Calculated properties

## AuAgNa$_{2}$Se$_{2}$ (P$\bar{6}$m2)
DFT (LDA) results
remark: without LO-TO splitting
highest zone-center phonon: 200 cm⁻¹

## AuSrGe$_{3}$ (I4mm)
DFT-r2SCAN results
volume: 21.7 Å³ per atom